Simulation summary

Bi12GeO20 (310) surface (No. 197), Bi (out of Bi2O3) termination above a half-occupied layer of O, 3 O, a half-occupied layer of O, O, BiO3 (out of Bi2O3) and BiO / DFT (r2SCAN) / surface relaxation Δz of the outer Bi atoms (relative to the slab center, outward positive): -0.09 angstrom
Nb15MoO40F (10-1) surface (No. 5), O termination above Nb (out of NbO), O, O (out of NbO), Nb (out of NbO), O, O (out of NbO), O, Nb (out of NbO), O, O (out of NbO), O and Nb / DFT (r2SCAN) / surface relaxation Δz of the outer O atoms (relative to the slab center, outward positive): 0.23 angstrom
Sr5V3O13 (10-11) surface (No. 176), a half-occupied layer of O termination above a half-occupied layer of Sr, O, a half-occupied layer of O and SrVO / DFT (r2SCAN) / surface relaxation Δz of the outer O atoms (relative to the slab center, outward positive): -0.05 angstrom
AgBiP2S6 (101) surface (No. 2), AgS2 termination above Bi / r²SCAN+rVV10 / surface relaxation Δz of the outer S atoms (relative to the slab center, outward positive): 0.07 angstrom / surface relaxation Δz of the outer Ag atoms (relative to the slab center, outward positive): -0.94 angstrom
MnMo2F12 (011) surface (No. 2), F termination above F and F / r²SCAN+U+rVV10 / surface relaxation Δz of the outer F atoms (relative to the slab center, outward positive): -0.07 angstrom
Sr2Ni(PO4)2 (P21/c), (010) surface, ending in Sr over O / r²SCAN+U / surface relaxation Δz of the outer Sr atoms (relative to the slab center, outward positive): -0.34 angstrom
Ni2Si3 (0001) surface (No. 194), Si termination above Ni / DFT (r2SCAN) / surface relaxation Δz of the outer Si atoms (relative to the slab center, outward positive): -0.24 angstrom
Eu2Ge (001) surface (No. 62), Eu termination above Ge / DFT (r2SCAN) / surface relaxation Δz of the outer Eu atoms (relative to the slab center, outward positive): -0.11 angstrom
Y2PTe (10-11) surface (No. 194), a half-occupied layer of P termination above Te / r²SCAN+rVV10 / surface relaxation Δz of the outer P atoms (relative to the slab center, outward positive): -0.14 angstrom
Ba2RuO2Se2 (111) surface (No. 12), O termination above Se / DFT (r2SCAN) / surface relaxation Δz of the outer O atoms (relative to the slab center, outward positive): -0.06 angstrom
YMoB4 (Pbam), (211) surface, ending in YMoB4 over YMoB4 / DFT (r2SCAN) / surface relaxation Δz of the outer Y atoms (relative to the slab center, outward positive): 0.01 angstrom
CuHPO4 (11-20) surface (No. 148), O termination above PO, O and H / DFT (r2SCAN) / surface relaxation Δz of the outer O atoms (relative to the slab center, outward positive): 0.35 angstrom